Computed values

* bare HfO2(-111) slab of the monoclinic polymorph, reaction ZrCp(NMe2)3 → Zr(C5H5)(NMe2)2* + NMe2* (dissociative adsorption), 1.31 nm² slab cell: r2SCAN+rVV10 q_Bader of the reacting Hf atom at the TS 2.71 e, q_Bader of the reacting O atom at the TS -1.33 e, q_Bader of the reacting Zr atom at the TS 2.36 e, q_Bader of the reacting N atom at the TS -1.18 e